DFT results

cyclo-CCHCHCHCHCH adsorption structure on Ir(211) / rev-vdW-DF2 / minimum adsorbate–surface C–Ir distance 2.01 Å / longest intra-adsorbate C-C bond length 1.47 Å